| Crystal | Symmetry | Functional | Result |
|---|---|---|---|
| Li6NI2F | Pmmn | r2SCAN meta-GGA | calculated bandgap energy 2.62 eV |
| C10H10Cl2Cr2N2O6 | P21/c | r2SCAN+rVV10 | EFG V_zz (N) 1.65 ×10²¹ V/m²; quadrupole asymmetry parameter for nitrogen 0.15; modulus of the nitrogen nuclear quadrupole coupling e²Qq/h 0.815 MHz; highest NQR transition frequency for N 0.642 MHz; EFG V_zz (Cr) 7.33 ×10²¹ V/m²; quadrupole asymmetry parameter for chromium 0.04 |
| LaCu6Ge2 | P4/mmm | r2SCAN meta-GGA | modulus of elasticity in shear 51.4 GPa; Young's modulus (Y) 134 GPa; Poisson's coefficient ν 0.30; calculated density 8.05 g/cm^3; bulk modulus under hydrostatic loading 113 GPa; universal elastic anisotropy index 0.76 |
| TbCo2B2 | I4/mmm | r2SCAN meta-GGA | modulus of elasticity in shear 113 GPa; Young's modulus (Y) 274 GPa; Poisson's coefficient ν 0.21; calculated density 8.41 g/cm^3; bulk modulus under hydrostatic loading 151 GPa; universal elastic anisotropy index 0.37 |
| LaCoAs2 | P4/nmm | r2SCAN meta-GGA | total magnetic moment per atom 0.00 μB per atom |
| C9H11BrN2O4 | P21 | r2SCAN+rVV10 | CBM effective mass 7.20 mₑ |
| TiSnGeO6 | P-31c | r2SCAN meta-GGA | calculated direct gap E_g,dir with spin-orbit coupling included 3.16 eV |
| K3SbCl7 | Cm | r2SCAN+rVV10 shifted to the HSE06 gap | zero-frequency electronic refractive index 1.90; optical dielectric constant 3.62; n(589 nm) 1.50; long-wavelength refractive-index anisotropy 0.169; refractive-index anisotropy at 589 nm 0.883; optical absorption edge at 1 μm⁻¹ (direct transitions only) 0.97 eV |
| C14H14ClNO4 | Cc | r2SCAN+rVV10 | E_f -0.27 eV per atom |
| TiCrPd6 | P4/mmm | r2SCAN meta-GGA | EFG V_zz (Ti) -0.61 ×10²¹ V/m²; quadrupole asymmetry parameter for titanium 0.00; modulus of the titanium nuclear quadrupole coupling e²Qq/h 3.67 MHz; highest NQR transition frequency for Ti 0.787 MHz; EFG V_zz (Cr) -1.34 ×10²¹ V/m²; quadrupole asymmetry parameter for chromium 0.00 |
| Ca4AsTe2Br | P2/m | r2SCAN+rVV10 | per-atom electron population of the occupied Te(5p) states 5.4; Te 5p-band center vs. VBM (occupied states) -2.28 eV; per-atom electron population of the occupied Br(4p) states 5.7; Br 4p-band center vs. VBM (occupied states) -5.25 eV |
| Pt2TeSe3 | C2/m | r2SCAN+rVV10 | per-atom electron population of the occupied Se(4p) states 4.3; Se 4p-band center vs. VBM (occupied states) -3.55 eV |